(101) surface of α-cristobalite SiO₂ with a single-silanol density of 4.9 nm⁻², O atom (in C4H10AlO3; bonded to H and O; donating an H bond to O) of the adsorbed product of the step O-AlEt2* + O3 → O-AlEt(CH2CH2-OOOH)* (earlier: AlEt3 monomer binds at O-H and loses Et as C2H6), adsorbed at an areal density of 0.61/nm² by r2SCAN ΔSCF on r2SCAN+rVV10 geometries (remark: not checked against measurements; the product may have lower forms) => O 1s BE shift due to initial-state effects (reference: O attached to one O in an isolated O₃ molecule) -1.33 eV
reaction Ni(iPr-dad)2* → Ni(CH3CH(CH3)NCHCHNC(CH3)CH3)(iPr-dad)* + H* on Al/Ni-terminated NiAl(110) precovered with 4.9 C2H5 per nm², 1.64 nm² cell, iPr-dad: 1,4-diisopropyl-1,4-diazabutadiene by RPBE//rev-vdW-DF2 (remark: the barrier may be too high, as the path starts above the reactants' lowest state; the reactant is unbound in this method, so this means little) => barrier height from the adsorbed reactant to the transition state 2.67 eV
zinc blende GeSi (F4̄3m), Bi_{Si} defect, ordered model, q = +1 by r2SCAN + T-matrix (remark: not checked against measurements; the real, disordered material conducts heat much less well) => frequency of the lowest phonon-scattering resonance, sharp or broad, determined from scattering phase shifts 1.8 THz
Ru(cod)(CO)3 adsorbed on Ru(0001) precovered with 10.1 H per nm², 1.59 nm² cell, cod: 1,5-cyclooctadiene by RPBE//rev-vdW-DF2 (remark: the same calculation in rev-vdW-DF2 missed its lab check on clean surfaces; a bond is so stretched that an adsorbate may be little more than its pieces; a ligand is bound by another atom than usual; the search may have missed a lower arrangement of the layer) => adsorption energy (negative values indicate binding) -0.63 eV, adsorption energy difference from the bare surface (positive if weaker) 0.70 eV
beta-Ga2O3 (C2/m), Ca on Ga's site next to Ti on Ga's site, in its lowest form at each charge by DFT (r2SCAN) (remark: not checked against measurements) => relaxation volume of the defect with charge 0 13.4 Å^3, biaxial strain coefficient of the formation energy, (001) plane, tensile strain positive, charge state q = 0 -241 meV/%, formation energy change per unit tensile strain under [100] uniaxial stress, defect charge 0 -53 meV/%
amorphous GaZnO_x (Ga/Zn = 5/1), O atom (bonded to 3 Ga; 2.77 Å from the defect) at interstitial H (charge -1; as a hydroxyl; nearest metals Ga at 2.5 Å, Ga at 2.5 Å, Ga at 2.5 Å, Zn at 2.6 Å and Ga at 3.2 Å) by LAK on r2SCAN geometries (remark: such values missed their lab check; a learned potential made the glass; metals trap two of the electrons) => NQCC C_Q for ¹⁷O 2.59 MHz
amorphous InGaZnO₄ (a-InGaZnO₄), Ga atom (bonded to 5 O; 3.92 Å from the defect) at an O vacancy with one H 2.1 Å away (charge -1; as H on metal; the missing O was bonded to 1 Ga and 2 Zn; the metals nearest to the vacant site are Zn at 1.4 Å, Ga at 1.6 Å, Zn at 2.8 Å, Zn at 3.4 Å and Zn at 3.6 Å) by DFT (r2SCAN) (remark: not checked against measurements; a learned potential made the glass; metals trap two of the electrons, and in HSE06 such forms are almost never as stable as charge +1; without the cell's charged background, about 0.2 eV higher per unit of positive charge; with the core hole its sign may differ) => initial-state Ga 1s binding energy relative to the average for gallium in the defect-free film 0.12 eV, initial-state gallium 1s core-electron binding energy minus that of the same atom without the defect 0.00 eV
AuAl2 (Fm-3m), He migration by the interstitial mechanism, on the way He takes a site of Al and pushes that atom out by RPBE on rescaled r2SCAN geometries (remark: not checked against measurements) => migration energy for three-dimensional diffusion excluding zero-point energy 2.18 eV, migration energy E_m for three-dimensional diffusion including r2SCAN ZPE 2.15 eV
gas-phase abstraction Co(EtCp)2 + H → Co(cyclo[C(CHCH3)CHCHCHCH])(EtCp) + H2 by ωB97M-V//ωB97X-D3(BJ) (remark: this method missed its lab check on activation energies) => enthalpy barrier at 298 K with respect to the free reactants on the triplet potential energy surface 14.9 kJ mol⁻¹
amorphous InZnO_x (In/Zn = 1/2), O atom (bonded to 2 In and 2 Zn; 2.61 Å from the defect) at an O vacancy with one H 2.9 Å away (charge -1; as H on metal; the missing O was bonded to 1 In and 3 Zn; the metals nearest to the vacant site are Zn at 1.5 Å, Zn at 1.6 Å, Zn at 1.9 Å, In at 2.7 Å and In at 2.9 Å) by DFT (r2SCAN) (remark: such values missed their lab check; a learned potential made the glass; metals trap two of the electrons, and in HSE06 such forms are almost never as stable as charge +1) => NQCC C_Q for ¹⁷O 1.84 MHz, η_Q 0.77
bare Cu(111), one impact of a neutral 50 eV Ar atom, incident at 55° from the normal, on a line that passes 1.26 Å from Cu at the top and 0.38 Å from Cu at the top, slab at 0 K, depths below the host's highest atom, negative above it by r2SCAN molecular dynamics (remark: one trajectory, not a mean) => net potential-energy increase ΔE_p after 26.1 fs 5.29 eV, net potential-energy increase ΔE_p after 30.7 fs 9.06 eV, net potential-energy increase ΔE_p after 41.4 fs 13.04 eV, net potential-energy increase ΔE_p after 56.2 fs 7.10 eV, net potential-energy increase ΔE_p after 71.5 fs 6.38 eV, net potential-energy increase ΔE_p after 86.8 fs 8.23 eV
rearranged form of bare β-Si3N4(0001), after adsorbing 0.7 HF per nm², reaction HF(g) → HF(surface, split or whole), 1.50 nm² cell by (RPA+rSE)@PBEsol//r2SCAN+rVV10 (remark: not checked against measurements; its edge-sharing tetrahedra may be unusually reactive) => integral reaction energy at this coverage, averaged from zero coverage -4.14 eV
amorphous In-Ga-Zn oxide (In:Ga:Zn = 2:1:3), O atom (bonded to 2 In, 1 Ga and 1 Zn; 2.78 Å from the defect) at an O vacancy holding two H (charge +2; as one H on metal and a hydroxyl; the missing O was bonded to 2 In and 2 Zn; nearest metals In at 2.1 Å, In at 2.2 Å, Zn at 2.6 Å, Zn at 3.1 Å and Zn at 3.2 Å) by HSE06 on r2SCAN geometries (remark: such values missed their lab check; a learned potential made the glass) => NQCC C_Q for ¹⁷O -2.57 MHz
Zn/Hf co-doped rocksalt Al₀.₆₇Sc₀.₃₃N with 4.17% Zn and 4.17% Hf on the cation sites, no applied stress, one SQS realization with cell contents Al₂₈Sc₁₆Hf₂Zn₂N₄₈ by r2SCAN+rVV10 (remark: the same calculation in HSE06 missed its lab check) => calculated band gap (counting any defect levels) 1.6 eV
the gas-phase dissociative ionization e⁻ + BMe2(SMe) → BMe2 + SMe⁺ (rearranged) + 2 e⁻ by r2SCAN-D4//ωB97X-D3(BJ) (remark: not checked against measurements) => thermochemical threshold E_th(0 K) 12.33 eV
the gas-phase silylation ScBr3 + SiHCl3 → Sc(SiCl3)Br2 + HBr by ωB97X-D3(BJ) (remark: an atom bridges the metal and another atom in the product) => Δ_rS(298 K, 1 bar) -5.5 J/(mol K), ΔZPE_rxn -8.3 kJ mol⁻¹
monoclinic HfO₂ (P2₁/c), Ca_{Hf}-Si_{Hf} pair, charge -1, spin 1/2, about C1 symmetry, nucleus: Ca with 7 O at 2.19 to 2.78 Å, part of the defect, 2.78 Å from the atom with the most spin by r2SCAN on HSE06 geometries (remark: this charge is never the stable one; the isotropic part lacks core polarization) => isotropic hyperfine coupling constant a_iso of ⁴³Ca -1.71 MHz, anisotropic ⁴³Ca hyperfine constant b (A∥ = a + 2b) -0.48 MHz
Si(001)-2×1 surface without adsorbates, band of the rock of SnH2 bonded to Ge (mixed with the torsion of SnH2 bonded to Ge; one mode per cell) at the reacting site after the step SnH4(g) → SnH3* + H* (at neighbouring atoms of two dimers in one row (bare Si and bare Ge)), supercell cross-section 2.4 nm² by DFT-PBEsol (remark: not checked against measurements; the product may have lower forms; rough, from few k-points) => infrared intensity per cell, sum of the two in-plane polarizations 11 km/mol
single Co adatom on Ta-substituted Mo(110) (Ta in 1/4 of the top layer) by r2SCAN+rVV10 (remark: functionals disagree on its spin; the added element's arrangement is assumed) => nearest Mo neighbor distance at the minimum-energy binding site 2.42 angstrom, h_ad at the global-minimum site (zero at the clean surface's outermost atom) 1.73 angstrom, Bader charge at the lowest-energy site -0.28 e, adatom local spin magnetic moment, magnitude, by Hirshfeld analysis at the energetically most favourable site 2.01 μB
amorphous InGaZnO_x (In/Ga/Zn molar ratio 5/1/3), In atom (bonded to 5 O at 2.07 to 2.29 Å) (the lower in coupling of 2 such), pristine, quenched model 6 by HSE06 on r2SCAN geometries (remark: such values missed their lab check, which had only other elements; a learned potential made the glass) => ¹¹⁵In NQCC (C_Q) -215 MHz
4H-SiC (P6₃mc), As_{Si}-Be_{Si} pair, 4H polytype, charge 0, spin 1/2, on the hexagonal site of Si and the quasi-cubic site of Si, about C1 symmetry, nucleus: Si with 4 C at 1.86 to 1.90 Å, 1.86 Å from the atom with the most spin, the 2nd highest in isotropic coupling's size of 3 such by hybrid DFT (HSE06) (remark: the isotropic part lacks core polarization) => weakest principal silicon-29 hyperfine coupling 24.9 MHz, intermediate-magnitude principal value of the ²⁹Si hyperfine tensor 26.0 MHz, largest-magnitude principal component of A(²⁹Si) 27.9 MHz
N_O with added F near the a-HfO₂/a-In₂O₃ interface, z = 2.3 Å into amorphous In₂O₃, with z = 0 at interface 1 by hybrid DFT (HSE06) (remark: one site in one model; includes a wider rearrangement of the stack; an unsure charge correction; its depth differs with its charge; not checked against measurements) => E_b(F) at E_F = E_V of a-In₂O₃ (vs. free F atom, E_b > 0 means bound) 3.04 eV, E_bind of F (isolated-atom reference, positive = stable against loss of the atom), E_F at mid-gap of amorphous In₂O₃ 4.06 eV
hydroxylated α-Al2O3(0001), with 15.3 bridging OH per nm², Al atom (in CH3AlClO3; bonded to C and Cl, and to 3 O of the surface) of the adsorbed product of the step O-AlMeCl* + O3 → O-AlCl(CH2-OOOH)* (earlier: AlMe2Cl monomer binds at O-H and loses Me as CH4), coverage 0.73 per nm² by r2SCAN ΔSCF on r2SCAN+rVV10 geometries (remark: its lab check passed, but had no case like this; its calibration, in a metal, may not carry over; the product may have lower forms) => Al 2p3/2 binding energy (referenced to the vacuum level of the adsorbate-free surface, calibrated to one measured line) 78.02 eV
Zn at the Rh(111)/TiN(111) coincidence interface with N-terminated TiN, solute coverage 1 atom per 1.00 nm², 16:13 coincidence cell, 13.9° rotation, TiN strained -0.4% and -0.4% by DFT-PBEsol (remark: not checked against measurements; an idealized interface, with no sites tried inside the TiN) => ΔE_seg for the most stable segregation site, bulk Rh substitutional reference (negative = attractive) -0.39 eV
ZnF₂ (110) surface, ligand transfer F* + SiHCl(CH3)2 → H* + SiFCl(CH3)2, which hands H to a top Zn atom (originally bonded to 5 F), 1.65 nm^2 surface supercell by r2SCAN+rVV10 => ΔZPE of activation from the adsorbed state -0.01 eV, zero-point contribution to the energy of the transition state above the separated reactants 0.02 eV, ZPVE correction to the adsorption energy before reaction 0.03 eV, ZPVE correction to ΔE_rxn (separated products relative to separated reactants) -0.04 eV
Re-segregated Cu(111)/Ru(0001) coincidence interface, area per solute 0.72 nm², surface cell ratio 13:12, relative rotation 16.1°, residual Ru strain -2.7% / -2.7% by DFT (r2SCAN) (remark: not checked against measurements; an idealized interface, with no sites tried inside the Ru) => ΔE_seg for the most stable segregation site, bulk Cu substitutional reference (negative = attractive) -1.12 eV
Rh in place of one Mo atom 2.4 Å below the Si-terminated hexagonal MoSi2(10-11) surface by rev-vdW-DF2 (remark: this method missed its lab check on pure metals) => substitution energy of Rh for Mo relative to bulk Rh and bulk Mo -0.25 eV, segregation energy relative to the equivalent site 4.6 Å below the surface (negative if this site is favored) -0.61 eV
PH₃ on the mixed aluminum/ruthenium-terminated RuAl (110) surface by RPBE//rev-vdW-DF2 (remark: the same calculation in rev-vdW-DF2 missed its lab check on binding energies; some starts fell apart, so it may be short-lived) => free energy of adsorption with harmonic vibrational contributions at 200 °C and 10 Pa -0.08 eV, free energy of adsorption with harmonic vibrational contributions at 300 °C and 10 Pa 0.14 eV, free energy of adsorption with harmonic vibrational contributions at 400 °C and 10 Pa 0.36 eV
Mo₂C (Pbcn), uniaxial tension along [001] in the ζ-Fe₂N-type cell (a < c < b), remaining stress components fully relaxed by DFT (r2SCAN) => lateral strain ε_lat parallel to [100] at 1% axial extension -0.4 %, lateral strain ε_lat parallel to [100] at 2.5% axial extension -0.9 %, lateral strain ε_lat parallel to [100] at 5% axial extension -1.7 %, lateral strain ε_lat parallel to [100] at 7.5% axial extension -2.5 %, lateral strain ε_lat parallel to [100] at 10% axial extension -3.1 %, lateral strain ε_lat parallel to [100] at 12.5% axial extension -3.7 %
C_O with added H near the a-Al₂O₃/a-InGaZn₄O₇ interface, z = 0.3 Å into amorphous Al₂O₃, with z = 0 at interface 1 by DFT (r2SCAN) (remark: one site in one model; includes a wider rearrangement of the stack; its depth differs with its charge; the passivant doesn't stay bonded at the defect; a nearby site is lower; a lower state of another sort isn't counted; an unsure charge correction; not checked against measurements) => E_b(H) at E_F = E_V of a-InGaZn₄O₇ (vs. free H atom, E_b > 0 means bound) 4.12 eV, E_bind of H (isolated-atom reference, positive = stable against loss of the atom), E_F at mid-gap of amorphous InGaZn₄O₇ 3.46 eV
a 5-layer stack of WS2 in AbA BcB CaC AcA BaB stacking, sites lettered from the bottom, anions in capitals by optB86b-vdW (remark: not checked against measurements; this method probably binds layers somewhat too strongly) => interlayer binding energy per interface 25.18 meV/Å^2
amorphous InZnO_x (In/Zn = 1/5), Zn atom (bonded to 4 O; 3.43 Å from the defect) at an O vacancy holding one H (charge +1; as H on metal; the missing O was bonded to 1 In and 3 Zn; nearest metals In at 2.0 Å, Zn at 2.1 Å, Zn at 2.3 Å, Zn at 3.1 Å and Zn at 3.2 Å) by LAK on r2SCAN geometries (remark: such values missed their lab check; a learned potential made the glass) => C_Q(⁶⁷Zn) -7.1 MHz